the H2S adsorption complex on OH-covered amorphous InGaZnO4, with 6.9 OH groups/nm² (coverage 0.86 per nm², intact) was studied in RPA@PBEsol//r2SCAN+rVV10 (remark: not checked against measurements; one small patch, and a learned potential made the glass; the surface is metastable, as it has a lower form; at best metastable, as a reacted form is lower in r2SCAN+rVV10), where its adsorption energy E_ads (negative = exothermic) equals -0.34 eV.

V_{Al} in theta-Al2O3 (charge -2, spin 1/2, on the Al site with 4 O at a mean 1.77 Å, about Cs symmetry, nucleus: Al with 4 O at 1.75 to 1.80 Å, 3.13 Å from the atom with the most spin, mean of 2 alike) was studied in DD-PBE0 on HSE06 geometries, where its ²⁷Al C_Q equals 5.75 MHz and its atomic spin population (Voronoi partitioning) equals -0.001 electrons.

Fe on Mo's site in Mo (Im-3m) was studied in DFT-PBEsol, where its site-projected magnetic moment at the solute, μ_solute equals 2.3 μ_B and its defect-induced change in total magnetic moment equals 2.7 μ_B.

The reaction O-H* + Ru(dmbd)(CO)3 → O-Ru(CO)3(dmbd·H)* (Ru(dmbd)(CO)3 = tricarbonyl(2,3-dimethylbutadiene)ruthenium) on hydroxylated monoclinic ZrO2(-111) with 4.5 bridging OH nm⁻² (1.33 nm² cell, gas at 10 Pa) was studied in transition-state theory on ωB97M-V//r2SCAN+rVV10 (remark: r2SCAN+rVV10 missed its lab check on sticking probabilities; a higher saddle may lie on the way; a lower path may exist; with estimated vibrations), where its decadic logarithm of the rate coefficient in s⁻¹ for reaction out of the adsorbed state at 250 °C equals -5.6.

Within r2SCAN + T-matrix and Boltzmann transport, Ir_{C} in C (Fd-3m) (charge +1, no free-carrier scattering, 1e20 defects/cm³) (remark: this method missed its lab check on dopants that give free carriers) is found to have a lattice thermal conductivity κ_L at 300 K in the mass-only approximation for defect scattering of 492 W/(m·K) and a LTC at 300 K with the defect modelled solely by changes in interatomic force constants of 1040 W/(m·K).

the reaction Al(N(CH3)2)2F* → Al(N(CH3)2)F* + N(CH3)2* on Al-terminated Al3Ta(110) was studied in optB88-vdW//rev-vdW-DF2 (remark: the same calculation in rev-vdW-DF2 missed its lab check), where its transition-state energy relative to the adsorbed reactant equals 0.99 eV and its E_TS relative to the gas-phase reactant equals -2.12 eV.

Within r2SCAN+rVV10, HF adsorbed on Si(110)-(1×1)-H with monolayer H termination of the top Si atoms (coverage 0.80 per nm², intact) (remark: not checked against measurements) is found to have an adsorption energy E_ads (negative = exothermic) of -0.15 eV.

The reaction [C2H3O2]* + Ru(dmpd)2 → dmpd* + [C2H3O2]Ru(dmpd) (Ru(dmpd)2 = bis(2,4-dimethylpentadienyl)ruthenium) at a full inhibitor layer of acetic acid (bound by AcOH + OH* → C2H3O2* + H2O; 0.7 per nm²) on methylated amorphous SiO2 (a model of SiOCH), with 2.8 Si-CH3 and 1.4 OH per nm² (1.45 nm² cell, gas at 10 Pa) was studied in transition-state theory on HSE06-D3(BJ)//r2SCAN+rVV10 (remark: not checked against measurements; a higher saddle may lie on the way; a spectator ligand has slipped on or left its metal; from a constrained structure, not a true saddle; one patch of a glass that a learned potential made; the by-product is still bonded; the slab may have a lower form; with estimated vibrations), where its lg(r_net / s⁻¹) per site, competing pathways excluded, T = 150 °C equals -40.3, its lg(r_net / s⁻¹) per site, competing pathways excluded, T = 250 °C equals -32.8 and its lg(r_net / s⁻¹) per site, competing pathways excluded, T = 350 °C equals -27.6.

Ga (Cmcm) ((101) top surface, current along [10-1], single crystal with fully diffuse surfaces) was studied in r2SCAN + a Boltzmann size-effect model (remark: not checked against measurements; the lattice has imaginary phonons at 295 K in one or more functionals), where its resistivity of a 5 nm wide square wire at 295 K equals 23.3 μΩ-cm, its resistivity of a 10 nm wide square wire at 295 K equals 16.5 μΩ-cm and its resistivity of a 20 nm wide square wire at 295 K equals 12.8 μΩ-cm.

Within DFT (r2SCAN), a Ga atom (bonded to 5 O; to 4 O without the defect; 3.99 Å from the defect) at an O vacancy holding one H (charge +1; as H on metal; the missing O was bonded to 3 Ga; nearest metals Ga at 1.7 Å, Ga at 1.8 Å, Ga at 2.2 Å, Ga at 3.5 Å and Ga at 3.5 Å) in amorphous Ga-Zn oxide (Ga:Zn = 5:1) (remark: not checked against measurements; a learned potential made the glass; without the cell's charged background, about 0.2 eV higher per unit of positive charge; with the core hole its sign may differ) is found to have an initial-state contribution to the Ga 1s binding energy shift from the average over Ga atoms in the defect-free film of 0.37 eV and an initial-state contribution to the Ga 1s binding energy shift, referenced to the same atom with no defect present of 0.07 eV.

CH3O(ads) → HCHO(ads) + H(ads) on Si-terminated TaSi2(10-12) was studied in r2SCAN+rVV10//rev-vdW-DF2 (remark: the same calculation in rev-vdW-DF2 missed its lab check), where its transition-state energy relative to the adsorbed reactant equals 1.64 eV.

A C atom (bonded to 2 O and C, and to Si of the surface) of intact adsorbed acetic acid on clean C54 TiSi2(001) surface (coverage 0.64 per nm²) was studied in RPBE ΔSCF on r2SCAN+rVV10 geometries (remark: its lab check passed, but had no case like this; the thin slab distorts; the surface is metastable, as it has a lower form), where its C 1s core-electron binding energy (CEBE) from E_F on a scale anchored to one measured line equals 287.18 eV.

Within hybrid DFT (HSE06), wurtzite GaN containing 41.7 at.% lutetium relative to total cations (stress-free, one quasi-random Ga28Lu20N48 cell) (remark: not checked against measurements) is found to have a κ_⊥ (static, perpendicular to c, fixed strain) of 10.37 and a κ_33 (static, fixed strain) of 12.87.

Within r2SCAN+rVV10, HfCl4/W2N(001) (clean surface, tetragonal β-Mo2N-type phase) (coverage 0.68 per nm², intact) (remark: the surface is metastable, as it has a lower form) is found to have a Bader net charge on the adsorbed molecule or its fragments of -0.79 e and an adsorbate-induced work-function shift, Δφ of 0.00 eV.

Within DFT (r2SCAN), F on O's site next to Si on In's site in bixbyite In2O3 (Ia-3) (charge +2, on the In site with 6 O at 2.13 to 2.23 Å, atom: O with 1 Si at 1.69 Å and 2 In at 2.32 to 2.49 Å, 1.7 Å from the defect) is found to have a ground-state Bader charge of O of -1.49 e and a Δq_Bader(O) relative to the pristine bulk of -0.20 e.

Within RPBE//rev-vdW-DF2, RuO adsorbed on Ru(0001) already carrying 3.9 C adatoms per square nanometre (1.02 nm² cell) (remark: the same calculation in rev-vdW-DF2 missed its lab check on clean surfaces; the search may have missed a lower arrangement of the layer) is found to have a formation energy, ΔE_form, using solid Ru, H2O gas and H2 gas as references of 1.15 eV and a ΔE_ads relative to the clean surface (positive = weaker adsorption) of -0.05 eV.

Within r2SCAN+rVV10, HfI4 adsorbed on a full inhibitor layer of ethanol (bound by EtOH → C2H5O* + ½ H2; 6.7 per nm²) on bare W(110) (1.48 nm² cell) is found to have a shortest I–H distance between the molecule and an inhibitor (I in the molecule, H in the inhibitor) of 3.20 Å, a height of the precursor's Hf relative to the undisturbed layer's topmost non-H atom of 3.2 Å and a net Bader charge on the adsorbed molecule of -0.12 e.

Within ωB97M-V/C-PCM//B3LYP-D4, the aqueous cleavage of the Ge-H bond of Ge(OH)3-H by F⁻ (3 further explicit waters, etchant at 1 mol/L, associative path) (remark: this method missed its lab check) is found to have a relative Gibbs energy of the post-reaction complex (25 °C, separated reactants as zero) of -19.1 kJ/mol.

Within r2SCAN+rVV10//rev-vdW-DF2, WCl adspecies on the Si termination of tetragonal WSi2(112) (remark: the same calculation in rev-vdW-DF2 missed its lab check) is found to have a formation energy, ΔE_form, using solid W, HCl gas and H2 gas as references of -1.15 eV.

Ge (Fd-3m) with Sn on 0.781% of the Ge sites (3.4×10²⁰ cm⁻³) (periodic array of neutral dopants, at the undoped r2SCAN lattice, no spin-orbit coupling, conduction band edge taken at L) was studied in DFT (r2SCAN) (remark: not checked against measurements), where its energy shift on doping of the lowest component of the split conduction band minimum equals -0.001 eV, its unfolding weight of the lowest-energy CBM sublevel equals 75 %, its doping-induced shift of the second-lowest level of the split conduction band edge equals 0.051 eV and its spectral weight of the second-lowest sublevel of the split CBM equals 21 %.

Within PBEsol + non-self-consistent spin-orbit coupling on rescaled r2SCAN geometries, an isolated [110] nanowire with a diameter of 0.77 nm, made of PTa (I4_1md) (14 atoms per repeat, as Ta7P7) (remark: partly reconstructed from the ideal cut) is found to have a density of states at the Fermi level of 0.591 states/(eV atom).

An O atom (neighbours Ga at 1.87 Å (which has 4 O), Ga at 1.96 Å (3 O), Zn at 2.05 Å (4 O), Zn at 2.08 Å (4 O); 2.88 Å from the defect) at an O vacancy (charge +1; the missing O was bonded to 1 Ga and 2 Zn; nearest metals Ga at 1.7 Å, Zn at 2.0 Å, Zn at 2.1 Å, Zn at 2.9 Å and Zn at 3.8 Å) in a-GaZnO (Ga:Zn = 1:1) was studied in DFT (r2SCAN) (remark: a learned potential made the glass; this form is never the stable one in HSE06), where its local s spin magnetization inside the PAW sphere equals 0.004 electrons and its p spin population ρ_p inside the atom's PAW sphere equals 0.039 electrons.

Random substitution of aluminum by ruthenium in Al3Ru2 (I4/mmm) (3.0 per 100 lattice sites, or 5% of the Al sites) was studied in DFT-PBEsol, where its ρ equals 7.24 g/cm^3 and its ΔV/V_0 vs. the defect-free crystal with equal site count (uncertainty ≥ 0.5 percentage points) equals 0.1 %.

Within r2SCAN+rVV10//rev-vdW-DF2, the reaction SiH4* → SiH3* + H* on Ni/Si-terminated NiSi(111) precovered with 1.9 (Cp) per nm² (1.54 nm² cell) (remark: the same calculation in rev-vdW-DF2 missed its lab check on clean surfaces' barriers; the surface itself rearranges; the top lies below the separated reactants or products) is found to have a transition-state energy relative to the adsorbed reactant of -0.24 eV, a reverse activation energy relative to the separately adsorbed products of 1.20 eV and an E_TS relative to the gas-phase reactant of -0.48 eV.